{"formula": "amorphous InGaZnO₄ with a low mass density of 5.24 g cm⁻³", "case": "O atom (bonded to 1 In, 1 Ga and 2 Zn at 1.92 to 2.11 Å), defect-free, quenched sample 4", "xc": "HSE06 on r2SCAN geometries", "remark": "such values missed their lab check; a learned potential made the glass", "C_Q(¹⁷O) [MHz]": 1.56}